{"compound": "an O vacancy holding one H in amorphous In-W oxide (In:W = 5:1)", "method": "HSE06 (relaxed in HSE06)", "remark": "a learned potential made the glass; not checked against measurements", "standard deviation over sites of the reaction energy per H of filling the vacancy from H2 gas (charge 0 when empty and +1 when filled, Fermi level at the conduction band minimum) [eV]": 1.03}
{"compound": "an O vacancy holding one H in amorphous In-Ti oxide (In:Ti = 5:1)", "method": "HSE06 (relaxed in HSE06)", "remark": "a learned potential made the glass; not checked against measurements", "standard deviation over sites of the reaction energy per H of filling the vacancy from H2 gas (charge 0 when empty and +1 when filled, Fermi level at the conduction band minimum) [eV]": 0.43}
{"compound": "single H substituting for one O in amorphous In–Si oxide of composition In:Si = 14:1", "method": "HSE06 (relaxed in HSE06)", "remark": "a learned potential made the glass; not checked against measurements", "standard deviation over sites of the reaction energy per H of filling the vacancy from H2 gas (charge +2 when empty and +1 when filled, Fermi level at the conduction band minimum) [eV]": 0.25}
{"compound": "V_O containing one H in a-SnO₂", "method": "HISS", "remark": "a learned potential made the glass; not checked against measurements", "standard deviation over sites of the reaction energy per H of filling the vacancy from H2 gas (charge 0 when empty and +1 when filled, Fermi level at the conduction band minimum) [eV]": 0.92, "standard deviation over sites of the reaction energy per H of filling the vacancy from H2 gas (charge +2 when empty and +1 when filled, Fermi level at the conduction band minimum) [eV]": 0.70}